First-principles data

We ran DFT (r2SCAN) on a neutral Al vacancy in ZrRuIrAl in F-43m (32-atom cell) and found that its mean radial shift ⟨Δr⟩ of the defect's first neighbours (negative if inward) is 0.050 angstrom and its max. displacement of host atoms is 0.058 angstrom. We ran DFT (r2SCAN) on neutral Cu_Pt (5-fold site) in Y2Pt3CuGa4 in P-4m2 (supercell of 30 atoms) and found that its mean radial shift ⟨Δr⟩ of the defect's first neighbours (negative if inward) is -0.079 angstrom and its max. displacement of host atoms is 0.087 angstrom. We ran DFT (r2SCAN) on neutral Ru_Sc (next to 4 Ir and 4 Ru) in Sc3Ru2Ir in P4/mmm (supercell of 24 atoms) and found that its mean radial shift ⟨Δr⟩ of the defect's first neighbours (negative if inward) is -0.061 angstrom and its max. displacement of host atoms is 0.074 angstrom. When neutral Ga_Al in Ga2AlAs3 in I-4m2 (supercell of 30 atoms) is calculated with DFT (r2SCAN), the mean radial shift ⟨Δr⟩ of the defect's first neighbours (negative if inward) is 0.002 angstrom and the max. displacement of host atoms is 0.003 angstrom. When a neutral O vacancy (site 4 of 4) in Mn3TeO8 in P2 (24-atom cell) is calculated with DFT (r2SCAN) (remark: doubtful: the cell's symmetry or starting geometry may have kept it from a lower structure), the mean radial shift ⟨Δr⟩ of the defect's first neighbours (negative if inward) is 0.010 angstrom and the max. displacement of host atoms is 0.254 angstrom. When neutral Bi_Se (next to 6 Ba) in Ba2Bi2Se5 in P-3m1 (supercell of 36 atoms) is calculated with r²SCAN+D3(BJ), the mean radial shift ⟨Δr⟩ of the defect's first neighbours (negative if inward) is 0.136 angstrom and the max. displacement of host atoms is 0.147 angstrom. When neutral V_Ni (site 1 of 2) in FeRhNi6 in P-6m2 (supercell of 24 atoms) is calculated with DFT (r2SCAN), the mean radial shift ⟨Δr⟩ of the defect's first neighbours (negative if inward) is -0.025 angstrom and the max. displacement of host atoms is 0.093 angstrom. When neutral Cu_Pd in V3PdCu in I4mm (supercell of 25 atoms) is calculated with DFT (r2SCAN), the mean radial shift ⟨Δr⟩ of the defect's first neighbours (negative if inward) is -0.026 angstrom and the max. displacement of host atoms is 0.087 angstrom.